Simulation summary

compound & case & functional & remark & result \\
\hline
N vacancy close to the Si(001)/Si4O5N2 interface & a-Si4O5N2 side, 1.0 Å from interface 2, site with 3 Si nearest neighbors & HSE06 & one site in one model; the defect moves or rebonds away from this site & total spin magnetization in charge state -1 0.00 Bohr magnetons; shortest Si-Si distance across the vacancy in charge state -1 2.90 angstrom \\
2H-MoTe2 (monolayer, free-standing), defect: NO_Te & - & HSE06 & such sites, shapes and spins missed their lab check & total spin magnetization for charge state +1 0.0 Bohr magnetons; total spin magnetization for charge state 0 1 Bohr magnetons \\
substrate-free 1L 2H-WSe2 with one Ta adatom & - & HSE06 & the same atoms are lower as another defect; such sites, shapes and spins missed their lab check & total spin magnetization for charge state +1 0.0 Bohr magnetons; nearest-neighbor Ta–Se distance in charge state +1 2.41 angstrom; Δz of Ta above the outermost atomic plane (q = +1) 0.19 angstrom; Bader partial charge on the Ta atom, cell charge +1 1.23 e; total spin magnetization for charge state 0 1 Bohr magnetons; nearest-neighbor Ta–Se distance in charge state 0 2.42 angstrom \\
O vacancy with 2 N replacing 2 neighboring O near the a-SiO2/a-InGaZnO4 interface (model 2) & 0.5 Å deep in a-InGaZnO4, measured from interface 2 & HSE06 & one site in one model; the defect moves or rebonds away from this site & total spin magnetization in charge state -2 0.00 Bohr magnetons \\